DFT results

We ran r2SCAN meta-GGA on Zr4AsSe5 in C2/m (+2.4% (001) biaxial strain, out-of-plane dimension fixed) and found that its density of states within about 0.2 eV of the Fermi level is 0.414 states/eV per atom, its energy relative to the unstrained cell is 14.30 meV/atom and its mean in-plane stress, positive in tension is 3.807 GPa.

When inverse trirutile Cr2TeO6 (nonmagnetic calculation) is calculated with r2SCAN meta-GGA, the energy relative to the ferromagnetic start is 2001 meV per Cr atom.

We ran HSE06 hybrid DFT on Mo3Mg in Pm-3n and found that its density of states within about 0.2 eV of the Fermi level is 0.676 states/eV per atom, its shear modulus (Hill average) is 67.99 GPa, its Young's modulus (Hill average) is 184.1 GPa, its elastic constant C11 is 389.2 GPa, its elastic constant C12 is 120.5 GPa and its elastic constant C44 is 41.50 GPa.

We ran r²SCAN+D3(BJ) on SnSeTe in P-3m1 and found that its density of states within about 0.4 eV of the Fermi level is 0.434 states/eV per atom.

We ran r2SCAN meta-GGA on Mn2In in Cmcm (remark: not the ground state; doubtful: it relaxed to a cell whose proportions differ from the given one's by over 8%) and found that its volume is 17 Å³/atom.

When KSbTe2 in R3m is calculated with r2SCAN meta-GGA (remark: without LO-TO splitting), the highest zone-center phonon frequency is 157 cm-1.

When TiNbAl6 in Cmme (at 8 GPa) is calculated with DFT (PBEsol) (remark: doubtful), the refractive index at 589 nm is 4.380.

We ran BLYP on NaBaTiBiO6 in F-43m and found that its mean electron effective mass is 0.35 m_e.

When C4H5NO3 in P212121 (at 3 GPa) is calculated with r²SCANh, the calculated band gap is 5.4 eV.

We ran r2SCAN meta-GGA on Cu2HgGeSe3Te in Cm (uniaxial strain ε = +2.4% along [010]) and found that its density of states within about 0.2 eV of the Fermi level is 0.062 states/eV per atom, its energy relative to the unstrained cell is 2.513 meV/atom and its uniaxial stress, positive in tension is 1.430 GPa.

When Rh2Co3 in Fmmm is calculated with DFT (PBEsol), the longest distance from Co to its first shell of neighbours is 3.048 Å.

When Cr3As in Pm-3n is calculated with MACE-MPA-0 (machine-learned potential), the lowest optical phonon at the zone centre (negative if imaginary) is 140.8 cm⁻¹.

We ran DFT (PBEsol) on BaSrZn2Sn2 in P-3m1 and found that its formation energy is -0.5 eV/atom.

We ran non-SCC DFTB+LJ (tight binding) on hexagonal BN (uniaxial strain ε = +1% along [1-100]) (remark: doubtful) and found that its hole mass (harmonic mean over directions) is 0.951 m_e.

When La2Mn3ZnGe4 in P-4m2 is calculated with DFT (PBEsol), the volume is 18 Å³/atom.

When Au2InBi2 in P63/mmc (at 8 GPa) is calculated with r2SCAN meta-GGA, the lattice constant a is 4.605 Å, the lattice constant c is 13.14 Å, the density is 12.75 g/cm³, the mean distance to the nearest neighbour is 2.792 Å, the shortest distance from In to its first shell of neighbours is 2.977 Å and the longest distance from In to its first shell of neighbours is 2.977 Å.

We ran DFT (PBEsol) on TiMoAs2 in Pmc21 (uniaxial strain ε = -2% along [001]) and found that its volume is 16 Å³/atom.

When Cd5HgS3Te3 in Cm ((001)-plane biaxial strain: +0.8%) is calculated with DFT (PBEsol), the volume is 30 Å³/atom.

We ran PET-OMat-S (machine-learned potential) on UVC2 in Pnma (uniaxial strain ε = +2.25% along [001]) and found that its volume is 12 Å³/atom.

We ran DFT (PBEsol) on La2CuP2O in C2/m and found that its formation energy is -1.8 eV/atom.

We ran DFT (PBEsol) on Ti4PtGa in I422 ((110)-plane biaxial strain: +1.6%) and found that its volume is 16 Å³/atom.

When NaNCO in R3m is calculated with DFT (PBEsol), the hole mass (harmonic mean over directions) is 2.446 m_e.

When C16H6Cl2N4 in P21/c (at 1 GPa) is calculated with rVV10 (remark: doubtful: the cell may not be fully relaxed), the hole mass (harmonic mean over directions) is 2.376 m_e.

We ran HSE06+D3 on MgV2O2F8 in C2/m ((001)-plane biaxial strain: +1%) and found that its longest distance from O to its first shell of neighbours is 1.544 Å and its strain normal to the (001) plane is -0.710 %.